[RPBE ΔSCF on r2SCAN+rVV10 geometries] bare (0001)-oriented titanium surface, C atom (in C6H12NSi2; bonded to 3 H and Si; C-Si 1.87 Å; one of 2 alike) of reacted SiMe3(NHSiMe3) (split into C6H12NSi2 (on Ti) and 7 × H (on Ti)), coverage = 0.84/nm2 (remark: its lab check passed, but had no case like this; other products may be lower; the hole is probably overscreened in this small cell; a charge-transfer final state, so the main line may lie higher): core-level C 1s binding energy (from the Fermi level, calibrated to one measured line) = 284.48 eV
[PBEsol on HSE06 geometries] 4H-silicon carbide in P6_3mc, No. 186, Pt_i center, polytype: 4H, defect charge: -1, total spin: 1/2, approx. defect point group: C1: net spin on all the C atoms = 0.41 electrons, net spin on all the Pt atoms = 0.01 electrons, net spin on all the Si atoms = 0.59 electrons
[ωB97M-V/SMD//B3LYP-D4] the third transition state in the aqueous cleavage of the Ge-O bond of Ge(GeH3)(OH)2-OGeH3 (a cluster model of germanium's native oxide) by H2O2 (keeping its O-O bond), 3 further explicit waters, etchant at 1 mol/L, associative path; at this point: Ge-O breaks: Ge-O Wiberg bond order (bond to the leaving group) = 0.11, intrinsic atomic orbital charge on the central Ge = 1.32 e, intrinsic atomic orbital charge on the leaving O = -0.85 e
[DD-PBE0 on HSE06 geometries] aluminum nitride, Ge_Al–Va_N center, charge -1, spin 1/2, about Cs symmetry, nucleus: Al with 4 N at 1.86 to 1.90 Å, 5.27 Å from the atom with the most spin, mean of 2 alike (remark: this charge is never the stable one): net spin on the atom (in its Voronoi cell) = 0.007 electrons
[LAK on r2SCAN geometries] amorphous indium-zinc oxide (1:5 In:Zn), O atom (bonded to 4 Zn at 1.94 to 2.02 Å) (the lower in coupling of 2 such), quenched sample no. 4, free of defects (remark: such values missed their lab check; a learned potential made the glass): quadrupole coupling C_Q of ¹⁷O = -1.47 MHz
[ωB97X-D3(BJ)] gas-phase reaction SiH2F2 + H2 → SiH3F + HF: Si-F distance (reacting bond in the first reactant) = 1.59 Å, Si-F Mayer bond order (reacting bond in the first reactant) = 1.12, Hirshfeld charge on the Si in the first reactant = 0.53 e, H-H distance (reacting bond in the second reactant) = 0.76 Å, H-H Mayer bond order (reacting bond in the second reactant) = 1.00
[r²SCAN] amorphous gallium-zinc oxide (5:1 Ga:Zn), O atom (bonded to 3 Ga; 3.44 Å from the defect) at an O vacancy (charge +2; the missing O was bonded to 3 Ga and 1 Zn; nearest metals Ga at 1.9 Å, Ga at 2.3 Å, Zn at 2.5 Å, Ga at 2.8 Å and Ga at 3.0 Å) (remark: such values missed their lab check; a learned potential made the glass; includes a lasting rearrangement of the glass): quadrupole coupling C_Q of ¹⁷O = 6.39 MHz, field-gradient asymmetry η = 0.51
[r²SCAN] amorphous indium-gallium oxide (1:5 In:Ga), O atom (bonded to 3 Ga; 3.69 Å from the defect) at an O vacancy (charge 0; the missing O was bonded to 1 In and 2 Ga; nearest metals Ga at 1.3 Å, Ga at 1.8 Å, In at 2.4 Å, Ga at 3.3 Å and Ga at 3.6 Å) (remark: such values missed their lab check; a learned potential made the glass): quadrupole coupling C_Q of ¹⁷O = 5.31 MHz, field-gradient asymmetry η = 0.47
[HSE] C in Fd-3m, B on C's site next to Be on C's site, charge 0, spin 1/2, about Cs symmetry, nucleus: B with 3 C at 1.53 to 1.54 Å and 1 Be at 2.03 Å, part of the defect, 2.82 Å from the atom with the most spin (remark: probably depends on the cell's size): quadrupole coupling eQVzz/h of ¹¹B = 5.09 MHz, field-gradient asymmetry η = 0.04, net spin on the atom (in its Voronoi cell) = -0.002 electrons, net p spin on the atom (in its PAW sphere) = 0.002 electrons
[r2SCAN on HSE06 geometries] monoclinic HfO2 in P21/c, Lu on Hf's site next to Lu on Hf's site, charge -1, spin 1/2, about C1 symmetry, nucleus: Hf with 7 O at 2.05 to 2.21 Å, 2.1 Å from the atom with the most spin (remark: this charge is never the stable one): net spin on the atom (in its Voronoi cell) = -0.015 electrons
[HSE] β-gallium oxide, Be_Ga center, charge +1, spin 1, on the Ga site with 4 O at a mean 1.84 Å, about C1 symmetry, nucleus: O with 1 Be at 1.73 Å and 2 Ga at 1.93 to 2.13 Å, 2.67 Å from the atom with the most spin (remark: a lower, rearranged state exists): isotropic ¹⁷O hyperfine coupling a = -33.0 MHz, axial ¹⁷O hyperfine coupling b (A∥ = a + 2b) = -57.7 MHz, quadrupole coupling eQVzz/h of ¹⁷O = -10.1 MHz, field-gradient asymmetry η = 0.21, net spin on the atom (in its Voronoi cell) = 0.744 electrons, net s spin on the atom (in its PAW sphere) = 0.014 electrons
[TASK on r2SCAN geometries] wurtzite CdSe (P63mc) with Cl on 1.39% of the Se sites (2.4×10²⁰ cm⁻³), periodic array of neutral dopants, at the undoped r2SCAN+rVV10 lattice, no spin-orbit coupling (remark: not checked against measurements): Fermi level above the conduction band edge = 0.674 eV
[rev-vdW-DF2] the reaction Rh(Cp)* + O* → Rh* + cyclo[CH(O)CHCHCHCH]* on Rh(100) (remark: this method puts whole depositions too far uphill): reaction energy (each species adsorbed separately) = 0.36 eV
[LAK on r2SCAN geometries] amorphous In-Zn oxide (In:Zn = 1:2), O atom (bonded to 2 In and 2 Zn; 3.01 Å from the defect) at an O vacancy holding one H (charge +1; as H on metal; the missing O was bonded to 3 Zn; nearest metals Zn at 1.7 Å, Zn at 1.8 Å, Zn at 2.7 Å, Zn at 2.9 Å and Zn at 3.2 Å) (remark: such values missed their lab check; a learned potential made the glass): quadrupole coupling C_Q of ¹⁷O = 2.19 MHz
[PBEsol ΔSCF on r2SCAN+rVV10 geometries] bare anatase TiO2(101), surface Ti atom (bonded to 5 O, and to Cl of the adsorbate; 0.8 Å below the adsorbate-free surface's top heavy atom; one of 2 alike) beside reacted SiHCl3 (split into Cl2HSi (on O and Ti) and Cl (on Ti)), coverage 0.86 per nm² (remark: its lab check passed, but had no case like this; its calibration, in a metal, may not carry over; other products may be lower; less sure for a transition metal in a compound): core-level Ti 2p3/2 binding energy (from the vacuum level of the adsorbate-free surface, calibrated to one measured line) = 462.83 eV
[RPBE on rescaled r2SCAN geometries] Mo in Im-3m, Al-S pair (Al on Mo's site and S on Mo's site), 108-site supercell, 3.08 Å apart, on lattice sites 2.73 Å apart, sharing no host neighbours (remark: the same calculation in r2SCAN missed its lab check on indium's pairs in Cu and Ag; may not be converged with the k-mesh): binding energy (positive if they attract) = -0.116 eV
[r2SCAN+rVV10] amorphous SiO2 with an areal OH density of 4.1 groups/nm², reaction O-H* + O-SiHMe2* → (O)2SiMe2* + H2 (later ligand exchange; following O-H* + SiH2Me2 → O-SiHMe2* + H2; the grafted Si is bonded to one O of the surface), in-plane supercell area 1.45 nm² (remark: one patch of a glass that a learned potential made): lower bound on the transition state's imaginary frequency = 898 cm-1
[r2SCAN+rVV10] hydroxylated monoclinic ZrO2(-111), with 2.3 terminal OH, 2.3 bridging OH and 2.3 H2O per nm², reaction O-H* + AlCl3 → O-AlCl2* + HCl (first ligand exchange), 1.33 nm² cell (remark: other bonds change too; charges from the smooth valence density): Bader charge of the reacting H atom at the transition state = 0.49 e, Bader charge of the reacting Al atom at the transition state = 2.47 e, Bader charge of the reacting Cl atom at the transition state = -0.58 e
[RPBE//rev-vdW-DF2] SiH3CH3* → SiH2CH3* + H* on Si-terminated C54-TiSi2(111) with 17.6 Ti/nm² preadsorbed, slab cell with a surface area of 1.36 nm² (remark: the program warned about an electronic state; it binds differently on the clean surface; the clean surface's value is doubtful): energy of the transition state less that on the clean surface, both relative to the gas = -1.66 eV
[r2SCAN+rVV10 on rescaled rev-vdW-DF2 geometries] P in place of one Ru atom 0.3 Å below the Ru(10-11) surface (remark: the same calculation in rev-vdW-DF2 missed its lab check on pure metals): substitution energy (P taken from gaseous PH3 minus 3/2 H2, Ru returned to solid Ru) = -1.68 eV, segregation energy (from the like site 4.4 Å deep, negative if this site is favored) = -2.03 eV
[r2SCAN ΔSCF on r2SCAN+rVV10 geometries] bare Cu(111), Si atom (bonded to N and 3 C) of intact adsorbed trimethyl(pyrrolidino)silane, coverage 0.67 per nm² (remark: not checked against measurements): core-level Si 2p3/2 binding-energy shift (relative to Si bonded to N and 3 C in gaseous SiMe3(NC4H8), after adding the adsorbate-free surface's work function) = -0.05 eV, initial-state part of the Si 2p3/2 shift (relative to Si bonded to N and 3 C in gaseous SiMe3(NC4H8), after adding the adsorbate-free surface's work function) = 1.56 eV, final-state (screening) part of the Si 2p3/2 shift (relative to Si bonded to N and 3 C in gaseous SiMe3(NC4H8), after adding the adsorbate-free surface's work function) = -1.61 eV
[HSE06-D3(BJ)//r2SCAN+rVV10] ScF3(100) at its fivefold site, reaction Sc(C2H5)2* + F* → Sc vacancy + ScF(C2H5)2(g) at a top Sc atom (originally bonded to 5 F), 1.62 nm² cell (remark: not checked against measurements; includes a rearrangement of the surface; the vacancy's form may be peculiar to r2SCAN+rVV10): desorption energy of the etch product = 5.45 eV
[binary-encounter-Bethe (BEB) theory on Hartree-Fock orbitals with an ωB97M-V threshold] gaseous InHF, name: fluorohydridoindium (remark: this method missed its lab check): peak total electron-impact ionization cross section = 5.29 Å²
[LAK on r2SCAN geometries] BN in the cubic F-43m structure with 1.56% of the N atoms replaced by S (1.3×10²¹ cm⁻³), periodic dopants in charge state q = 0, undoped lattice parameters from r2SCAN, w/o SOC (remark: not checked against measurements): Fermi level above the conduction band edge (undoped host with as many electrons in rigid bands) = 0.467 eV, density of states at the Fermi level (undoped host with as many electrons in rigid bands) = 4.5e+21 per eV per cm³
[PBEsol ΔSCF on r2SCAN+rVV10 geometries] bare Si(100), with buckled dimers (p(2×2)), surface Si atom (bonded to 3 Si, and to C of the adsorbate; 0.4 Å below the adsorbate-free surface's top heavy atom; one of 2 alike) beside the adsorbed product of the step MgCp2 → Mg(C5H5)* + C5H5*, coverage 0.85 per nm² (remark: its lab check passed, but had no case like this; the product may have lower forms): core-level Si 2p3/2 binding energy (from the vacuum level of the adsorbate-free surface, calibrated to one measured line) = 104.91 eV, core-level Si 2p3/2 binding-energy shift (relative to the substrate's own line) = 0.57 eV
[LAK on r2SCAN geometries] amorphous gallium-zinc oxide (1:2 Ga:Zn), Zn atom (bonded to 4 O; 3.30 Å from the defect) at an O vacancy holding one H (charge -1; as H on metal; the missing O was bonded to 4 Zn; nearest metals Zn at 1.7 Å, Zn at 2.0 Å, Zn at 2.3 Å, Zn at 2.7 Å and Zn at 3.3 Å) (remark: such values missed their lab check; a learned potential made the glass; it may ionize in a larger cell; metals trap two of the electrons, and in HSE06 such forms are almost never as stable as charge +1; includes a lasting rearrangement of the glass): quadrupole coupling C_Q of ⁶⁷Zn = 26.9 MHz
[r²SCAN] ruthenium monosilicide in Pm-3m, No. 221, Ni impurity, rich limits from the elemental reference phases or the onset of spontaneous vacancy formation, neglecting secondary compound phases (remark: not checked against measurements): equilibrium activation energy of diffusion as an interstitial, from its most stable site (Ru-rich) = 5.57 eV, equilibrium activation energy of diffusion as an interstitial, from its most stable site (Si-rich) = 5.76 eV
[r2SCAN+rVV10] fluorinated (110) surface of rutile SnO2 with 4.7 terminal and 4.7 bridging F atoms per nm², O atom (in Cl2MoO2; bonded to Mo, and to Sn of the surface) of reacted MoO2Cl2 (turned into Cl2FMoO2 (with F from the slab, on F and Sn)), coverage = 0.78/nm2 (remark: other products may be lower): bond length O-Mo = 1.86 Å, bond length O-Sn (to the surface) = 1.95 Å, height above the adsorbate-free surface's top heavy atom = 0.1 Å
[r²SCAN] theta-alumina, Zn hopping between interstitial positions, path: the lowest for long-range travel along one line, charge 0 (remark: not checked against measurements): migration barrier = 0.49 eV
[BEEF-vdW on rev-vdW-DF2 geometries] unfunctionalized TiN(100), ordered monolayer of the phosphonic acid C11H25O4P (R-PO(OH)2 → RPO3H* + ½ H2, R = 11-hydroxyundecyl), Γ = 3.74 molecules nm⁻², 1/cell (remark: not checked against measurements): reaction energy per molecule (from the uncoated surface and the gas, negative if favourable) = -3.35 eV, work function of the uncoated surface = 3.15 eV
[HISS] calcium fluoride in Fm-3m, No. 225, Na_Ca center, total spin moment of 2 μB in the +1 charge state and 1 μB in the 0 charge state (remark: from an extrapolated curve; such values missed their lab check): relaxation energy (charge +1, from the geometry of charge 0) = 2.63 eV, Huang Rhys factor (charge +1, from the geometry of charge 0) = 56
[transition-state theory on HSE06-D3(BJ)//r2SCAN+rVV10 with a ωB97M-V cluster correction] β-Si3N4(10-10) slab capped with 4.5 NH2/nm² and 4.5 NH/nm², etch step (*N)3SiF + HCl(g) → (*N)2SiClF + *NH (HCl breaking the Si-N back bond), A_cell = 1.32 nm² (remark: r2SCAN+rVV10 missed its lab check on barriers; a higher saddle may lie on the way; a proton is already shared or passed in the adsorbed state): log10 of the rate constant of crossing the barrier in s⁻¹ (from the adsorbed state, 25 °C) = -24.5, log10 of the rate constant of crossing the barrier in s⁻¹ (from the adsorbed state, 250 °C) = -8.6, log10 of the rate constant of crossing the barrier in s⁻¹ (from the adsorbed state, 600 °C) = -0.1